Computed values

| Formula | Space group | Case | measured | Theory | Result |
|---|---|---|---|---|---|
| trigonal ordered Cd0.5Mg0.5S | P3m1 | - | - | DFT (PBEsol) | C33 89.31 GPa; C44 15.28 GPa; Hill-averaged Poisson ratio 0.368; v_L (polycrystal) 4.840 km s⁻¹; polycrystalline transverse sound velocity 2.209 km s⁻¹; Debye temperature from elastic constants 258.2 K |
| zinc telluride | - | (001) plane strained biaxially by -0.8% | - | PBE+D3(BJ) | lowest zone-centre optic mode frequency (negative when imaginary) 195.2 cm-1 |
| hexagonal LiCu2 | P6/mmm | - | - | PET-OMat-S (machine-learned potential) | C44 2.77 GPa; Hill-averaged Poisson ratio 0.399 |
| 2H-SnS2 | P-3m1 | +1.6% biaxial strain in the (0001) plane | unstrained SnS2 (CdI2 type (C6), P-3m1): smallest direct gap = 2.88 eV (direct transition, optical absorption) | HSE06@PBE | calculated minimum direct band gap 2.138 eV |